Computed values

With Stillinger-Weber (force field), we obtain for Cd2Zn3S3Te2 (R3m) (remark: without LO-TO splitting) a highest zone-center phonon frequency of 439 cm-1.